Compound, Space group, Functional, Calculated bandgap energy [eV]
La2SnH, P4/nmm, DFT (LDA), 0.00